Q: What does DD-PBE0 on r²SCAN geometries give for an extra Ge atom in silicon-rich hydrogenated amorphous silicon nitride (SiN:H) with 13% H (charge 0, mean over cells' lowest sites) (remark: not checked against measurements; the glass is a bond-switching model)?
A: The solution energy relative to an isolated Ge atom is -2.64 eV.

Q: What does HISS give for As on Al's site near the interface of Al2O3 on cation-terminated In0.5Ga0.5As(001) (1.5 Å into the amorphous Al2O3 from interface 1, the upper cation-terminated (001) face of In0.5Ga0.5As against Al2O3, at a site bonded to 4 O) (remark: one site in one model; one charge is only metastable; not converged with the cell's size; the same calculation in HSE06 missed its lab check)?
A: The thermodynamic charge transition level ε(0/-1) referenced to the In0.5Ga0.5As valence band maximum is 1.79 eV.

Task: estimate the rev-vdW-DF2 on r²SCAN+rVV10 geometries result for the reaction Si-C + CH3OH → Si-OCH3 + H-C of one molecule with one Si-C bond in amorphous SiOCN with 11% H (modelled as Si40O40N18C10H14) (at one 1.88 Å bond picked as typical, with the attacked Si bonded to 2 O, 1 N and 1 C, and the leaving C to 2 H and 2 Si at angles of 106°, 106° and 129° to the bond) (remark: not checked against measurements; the glass is a bond-switching model).
Answer: encounter complex energy relative to the infinitely separated molecule and glass 0.14 eV

Q: What does r²SCAN molecular dynamics give for the recoil ejection of Mo from the surface of initially bare Mo(100), then modified (added F: 2.5 per nm²) (kick along the outward normal to the Mo atom, which has 9 Mo-Mo and 1 Mo-F bonds to the surface and lies 1.70 Å below the highest atom, 0.79 nm² cell at 0 K, one trajectory after a recoil of 7.291 eV)?
A: The peak pull-back force F_max(Mo) is 5.25 eV/Å, the outward z-displacement of Mo at max. force is 0.55 Å, the polar angle of the outgoing velocity as the Mo comes free is 34 deg, the lateral kinetic energy of the Mo atom as it clears the surface is 0.12 eV, the E_kin of the slab at the instant the ejected Mo clears the surface is 0.44 eV and the greatest atomic displacement in the substrate at the instant the recoiling Mo escapes is 2.94 Å.

Q: What does r²SCAN+rVV10 give for a surface Hf atom (bonded to 6 O, and to O of the adsorbate; 2.0 Å below the adsorbate-free surface's top heavy atom) beside adsorbed atomic O on hydroxyl-terminated monoclinic HfO2 (-111) (terminal OH: 2.3 nm⁻², bridging OH: 2.3 nm⁻², H2O: 2.3 nm⁻²) (θ = 0.76 nm⁻²)?
A: The shortest Hf–O bond is 2.01 Å, the distance from Hf to its farthest bonded O neighbor is 2.28 Å and the distance from surface Hf to the bonded O atom of the adsorbate is 2.12 Å.

Task: estimate the DD-PBE0 on HSE06 geometries result for the rhodium interstitial in 4H-silicon carbide (4H polytype, charge +2, spin 1/2, about Cs symmetry, nucleus: C with 4 Si at 1.86 to 2.01 Å and 1 Rh at 2.22 Å, 2.22 Å from the atom with the most spin).
Answer: isotropic ¹³C hyperfine coupling constant 43.5 MHz, b(¹³C) (where A∥ = a + 2b) 6.82 MHz and integrated spin magnetization in the atom's Voronoi volume 0.070 electrons

Task: estimate the harmonic transition-state theory on rev-vdW-DF2 result for the reaction TiCl4* → TiCl3* + Cl* on Al-terminated γ-TiAl(110) precovered with 3.7 CH3CH(CH2)CH3 per nm² (1.37 nm² cell) (remark: this method missed its lab check on clean surfaces' barriers; the layer rearranges into a higher form than its reference, and a lower one may exist; the barrier may be too high, as the path starts above the reactants' lowest state; the surface itself rearranges; may include a further rebuilding of the surface; may be too fast, as any rise to the separated fragments isn't counted).
Answer: log₁₀ of the forward rate constant kf (s⁻¹) at 200 °C 9.7, log₁₀ of the forward rate constant kf (s⁻¹) at 300 °C 10.4 and log₁₀ of the forward rate constant kf (s⁻¹) at 400 °C 10.9

Task: estimate the PBEsol at r²SCAN's lattice result for C on O's site next to N on O's site in monoclinic ZrO2 [P21/c] (charge +3, at a 3-fold site of O, C1 symmetry, local vibrational mode: the only one, mainly a stretch of N-C) (remark: its lab check passed, but had no case like this).
Answer: vibrational frequency in the harmonic approximation 2013 1/cm

Q: What does RPBE on rescaled r²SCAN geometries give for a single S atom inserted into amorphous WN (in one cell, at the highest saddle of the easiest endless path, with nearby atoms N 2.31, W 2.33, W 2.36, N 2.39, W 2.42, N 2.57, N 2.59, W 2.64, W 2.84 Å away, without zero-point energy) (remark: not checked against measurements; an unconverged hop may be higher; for H in metallic glasses such barriers are mostly above the measured ones; a learned potential made the glass)?
A: The Ea per atom for permeation from triplet S2(g) is 3.58 eV and the energy barrier to diffusion E_diff is 4.43 eV.

Q: What does RPBE//rev-vdW-DF2 give for the surface reaction CH3CHCH2* → CH3CCH2* + H* over θ-CuAl2(101) (Al/Cu termination) (remark: not checked against measurements)?
A: The reaction energy for separately adsorbed reactants and products is -0.10 eV.

Q: What does HSE give for Ge dangling bond with two Ge and one O back bonds near the Ge(001)/GeO2 interface (0.9 Å into the Ge from interface 1, total charge 0, reaction: Ge-F + H2O → Ge-OH + HF) (remark: one path at one site in one model; more than one step, with one saddle converged; not checked against measurements)?
A: The transition-state energy relative to the isolated neutral passivated site and gas-phase H2O is 0.89 eV.

Task: estimate the G0W0@ωB97X-D3(BJ)//ωB97X-D3(BJ) result for gaseous TiF (name: titanium monofluoride) (remark: not checked against measurements).
Answer: IE of occupied level 1, numbered from the top with degenerate levels merged 7.0 eV, IE of occupied level 2, numbered from the top with degenerate levels merged 7.8 eV, IE of occupied level 3, numbered from the top with degenerate levels merged 13.6 eV, IE of occupied level 4, numbered from the top with degenerate levels merged 14.1 eV and IE of occupied level 5, numbered from the top with degenerate levels merged 34.2 eV

Task: estimate the r²SCAN result for O on Te's site in ZnTe [F-43m] (neutral, O relaxed off the site).
Answer: off-centre shift of oxygen relative to the lattice site 0.51 Å

Q: What does DD-PBE0 on HSE06 geometries give for a tungsten-for-titanium substitution in rutile (titanium dioxide) (charge 0, spin 1, about Cs symmetry, nucleus: O with 2 Ti at 1.95 to 2.00 Å and 1 W at 1.99 Å, 4.6 Å from the atom with the most spin, mean of 2 alike)?
A: The a_iso(¹⁷O) is 1.49 MHz, the axial component of the ¹⁷O hyperfine tensor, (A∥ − A_iso)/2 is -2.89 MHz and the integrated spin magnetization in the atom's Voronoi volume is 0.042 electrons.

Q: What does r²SCAN give for Ir-site P at the coincidence interface of IrAl(110) on O-terminated α-quartz SiO2(0001) (substitution at the most compressed Ir site, coverage one solute per 1.27 nm², 10 and 6 surface cells matched, relative rotation 0°, SiO2 strained 1.4% and -0.6%) (remark: not checked against measurements; an idealized interface, with no sites tried inside the SiO2; the partner has distorted; the host has moments that may be an artifact)?
A: The ΔE_seg from a substitutional site in bulk IrAl (negative = attractive) is -2.88 eV.

Q: What does r²SCAN+rVV10 give for the etch step O2(g) → 2 O (each on 3 Ti) (O2 breaking its O-O bond) on bare TiN(111), ending in Ti (0.93 nm² cell) (remark: its electronic state is in doubt; r2SCAN+rVV10's magnetism here may be an artefact)?
A: The ZPE(product) − ZPE(separated reactants) is 0.05 eV.

Task: estimate the HISS result for Zn on Al's site next to interstitial H in alpha-Al2O3 [R-3c] (net spin 0 μB at charge 0 and 1 μB at charge -1, in a metastable form at charge 0) (remark: one charge is never the lowest (negative U)).
Answer: mass-weighted displacement ΔQ between charge states 0 and -1 2.66 amu^½ Å and ΔR_max between charge states 0 and -1 1.01 Å

Task: estimate the r²SCAN result for a Ga atom (bonded to 4 O; 2.71 Å from the defect) at interstitial H (charge -1; as a hydroxyl; nearest metals Ga at 2.3 Å, Ga at 2.3 Å, Ga at 2.7 Å, In at 2.8 Å and In at 2.9 Å) in amorphous In-Ga-Zn oxide (In:Ga:Zn = 2:3:1) (remark: not checked against measurements; a learned potential made the glass; metals trap two of the electrons, and in HSE06 such forms are almost never as stable as charge +1; without the cell's charged background, about 0.2 eV higher per unit of positive charge; with the core hole its sign may differ).
Answer: initial-state contribution to the Ga 1s binding energy shift from the average over Ga atoms in the defect-free film 0.27 eV and Ga 1s binding energy shift in the initial-state approximation, relative to the same atom without the defect -0.04 eV

Task: estimate the HSE06-D3(BJ)//r²SCAN+rVV10 with a ωB97M-V cluster correction result for the reaction O-H* + Ti(C5Me5)(OMe)3 → O-Ti(C5Me5)(OMe)2* + MeOH (first ligand exchange) on α-cristobalite SiO2(101) with 4.9 single silanols per nm² (1.63 nm² cell) (remark: r2SCAN+rVV10 missed its lab check on barriers).
Answer: activation energy from the adsorbed state 0.40 eV, E(TS) − E(separated reactants) -0.92 eV, ΔE‡_rev (adsorbed products → TS) 0.79 eV and overall Ea (max. rise from any state to a later state, incl. desorption) 0.50 eV

Q: What does r²SCAN give for an O atom (bonded to 1 Al at 1.81 Å and 2 Hf at 1.96 to 2.12 Å; bonded to the added Al; 2.0 Å into the monoclinic HfO2(001) from the electrode's outer plane) at Al on Ta's site (0.3 Å outside the electrode's outer plane) in a stack of monoclinic HfO2(001) sandwiched between TaN(001) electrodes (remark: one small model of the interface; the stack has a lower, rebuilt form; includes a wider rearrangement of the stack)?
A: The O Bader charge (ground state) is -1.50 e and the occupancy gain of the atom carrying the core hole (states within about ±1 eV of EF) is 0.01.

Q: What does B3LYP-D4/C-PCM give for the aqueous cleavage of the Sn-O bond of Sn(OH)3-OGa(OH)2(H2O) (a cluster model of an oxide of In, Ga, Zn or Sn, such as IGZO or ITO) by HF with H3O⁺ (via initial addition of the incoming ligand to the metal, 1 M etchant as a preformed complex, 3 added explicit waters) (remark: this method missed its lab check; the metal has fewer neighbors than in many solids, so may react far more easily than its film; the metal may hold too few waters; ωB97M-V's barriers on metals are below measured ones; forms with a further bridge, which can be much lower, were left out)?
A: The Gibbs free energy increase at 25 °C between the two points that define the ωB97M-V barrier is 54.9 kJ/mol.

Task: estimate the r²SCAN result for osmium diffusing by the vacancy mechanism in dimolybdenum carbide (Mo2C) [Pbcn] (Mo-site substitution plus Mo vacancy, a < c < b cell convention) (remark: this method missed its lab check).
Answer: diffusion activation energy at constant vacancy concentration 2.45 eV

Q: What does harmonic transition-state theory on optB88-vdW//rev-vdW-DF2 give for the SiClI2(a) → SiClI(a) + I(a) step on the C49-TiSi2(021) slab terminated by Si (bulk cell with a < c < b) (remark: the same calculation in rev-vdW-DF2 missed its lab check on barriers; the surface itself rearranges; further bonds break past the saddle)?
A: The log₁₀(k_−1/s⁻¹), reverse step, per site with θ = 1 for each reacting adsorbate, T = 300 °C is 6.2.

Task: estimate the r²SCAN with semicore states result for the 60 Ga atoms in gallium zinc oxide (amorphous, 5 Ga per 1 Zn) (pristine, quenched model 3) (remark: such values missed their lab check; a learned potential made the glass).
Answer: site-averaged absolute value of C_Q for ⁷¹Ga (all Ga sites) 19.3 MHz, average magnitude of C_Q(⁷¹Ga) for the 38 Ga atoms bonded to 4 O 20.1 MHz and average magnitude of C_Q(⁷¹Ga) for the 20 Ga atoms bonded to 5 O 18.4 MHz

Task: estimate the DD-RSH-CAM result for Ru on Ge's site in Ge4Se3S [P-1] (an ordered alloy, on the 2i site with 1 S + 2 Se neighbours at a mean 2.53 Å) (remark: less sure for a partly filled d or f shell; a charge may not be stable).
Answer: (0/-) level relative to the valence band maximum 1.11 eV, (0/-) level's depth below the conduction band minimum 0.30 eV, (-/2-) level relative to the valence band maximum 1.29 eV and (-/2-) level's depth below the conduction band minimum 0.12 eV

Task: estimate the LAK on r²SCAN geometries result for a Zn atom (bonded to 5 O; 3.97 Å from the defect) at an O vacancy (charge 0; the missing O was bonded to 3 Ga; nearest metals Ga at 1.4 Å, Ga at 1.7 Å, Ga at 2.4 Å, Zn at 3.4 Å and Zn at 3.7 Å) in gallium zinc oxide (amorphous, 1 Ga per 2 Zn) (remark: such values missed their lab check; a learned potential made the glass; includes a lasting rearrangement of the glass).
Answer: zinc-67 quadrupolar coupling C_Q 29.7 MHz

Q: What does ωB97X-D3(BJ) give for gaseous SiCl3(hfac)⁻ (doublet, anion of: trichloro(hexafluoroacetylacetonato)silane)?
A: The minimum Si–Cl distance between central atom and ligand is 2.097 Å, the center-to-ligand d_max(Si–Cl) is 2.176 Å, the minimum Si–O distance between central atom and ligand is 1.696 Å, the center-to-ligand d_max(Si–O) is 1.778 Å, the minimum Cl-Si-Cl angle is 90 deg and the ∠(Cl–Si–Cl)_max is 121 deg.

Q: What does r²SCAN+rVV10 give for a wurtzite-structured Al0.86B0.14N(0001) thin film with nitrogen-terminated MoN(0001) top and bottom electrodes shorted together (8 cation planes thick, ordered alloy with zigzag chains of the rarer cation, NiAs-type MoN strained to fit the film, abrupt single-domain model, at the interface that the polarization points away from) (remark: not checked against measurements; the electrode is strained by up to 6.4%; an electrode reconstructed)?
A: The number of film–electrode N–N contacts per unit area is 9.0 per nm², the minimum N–N contact distance across the film/electrode interface is 1.41 Å, the mean contact length d_mean between the film's nitrogen and the electrode's nitrogen is 1.43 Å, the N_contacts/A for Al(film)–N(electrode) is 5.4 per nm², the shortest contact distance between film Al and electrode N atoms is 1.94 Å and the mean interfacial bond length between film Al and electrode N is 1.97 Å.

Q: What does HSE give for substitutional P on the Si site with added H near the Si4O5N2/Si(001) interface (in the silicon, 1.0 Å away from interface 1) (remark: one site in one model; shallow levels aren't counted)?
A: The ground-state charge state in the p-type limit (EF at the Si VBM) is 2 e and the thermodynamically stable charge state for EF at the Si CBM is 0.00 e.

Q: What does HISS give for a niobium-for-gallium substitution in beta-gallium oxide (6-fold O-coordinated Ga site, mean distance 2.00 Å, total magnetic moment 0 μB for q = +2 and 1 μB for q = +1)?
A: The mass-weighted displacement ΔQ between charge states +2 and +1 is 1.89 amu^½ Å and the ΔR_max between charge states +2 and +1 is 0.12 Å.

Task: estimate the GGA-PBEsol result for Pca21-phase HfO2 doped with 12.5% Y and 6.25% Ti (cation-site basis) and containing 3.12% compensating O vacancies (O-site basis) (at zero stress, one Hf26Y4Ti2O62 SQS realization, spatially uniform switching, roles of polar and spacer layers exchanged) (remark: the same calculation in r2SCAN+rVV10 missed its lab check; the polar phase is strongly distorted; real films switch at far lower fields).
Answer: Ec,int from the path's maximum slope, forward direction 13.4 MV/cm and intrinsic coercive field from the maximum slope of the switching path, backward 4.3 MV/cm

Task: estimate the HSE06 on r²SCAN geometries result for AlSb (F-43m) with Si on 6.25% of the Sb sites (1.1×10²¹ cm⁻³) (periodic array of neutral dopants, at the undoped r2SCAN+rVV10 lattice, no spin-orbit coupling) (remark: not checked against measurements).
Answer: depth of the Fermi level below the VBM 0.275 eV and energy difference between the conduction band edge and the Fermi level (Ec − EF) 1.944 eV